{"compound": "Mg2Fe3P", "space_group": "#166", "system": "Zn at the Fe position, 1 out of 12", "method": "r2SCAN meta-GGA", "remark": "not the ground state", "substitutional energy [eV]": -0.14}
{"compound": "MnP-type WP", "space_group": "#62", "system": "B at the P position, 1 out of 16", "method": "PET-OMAD-S (machine-learned potential)", "substitutional energy [eV]": 1.12}
{"compound": "GeF2", "space_group": "#19", "system": "Bi at the Ge position, 1 out of 8", "method": "r2SCAN meta-GGA", "remark": "doubtful: it includes the strain energy of another functional's geometry", "substitutional energy [eV]": 0.82}
{"compound": "6H-BaFeO3", "space_group": "#194", "system": "La at the Ba position (site 2 of 2), 1 out of 6", "method": "DFT-LDA", "remark": "doubtful: it includes the strain energy of another functional's geometry", "substitutional energy [eV]": -2.26}
{"compound": "Bi2Si3O9", "space_group": "#176", "system": "Hg at the Bi position, 1 out of 4", "method": "r2SCAN meta-GGA", "substitutional energy [eV]": 4.91}
{"compound": "Sr-åkermanite (Sr2MgSi2O7)", "system": "La at the Sr position, 1 out of 8", "method": "DFT (PBEsol)", "substitutional energy [eV]": 1.25}
{"compound": "ZnBi2MnO6", "space_group": "#146", "system": "Hg at the Zn position, 1 out of 4", "method": "HSE06 hybrid DFT", "substitutional energy [eV]": 3.48}
{"compound": "Ca3YAl8", "space_group": "#156", "system": "Si at the Al position (site 3 of 4), 1 out of 24", "method": "r2SCAN+SOC", "substitutional energy [eV]": 0.03}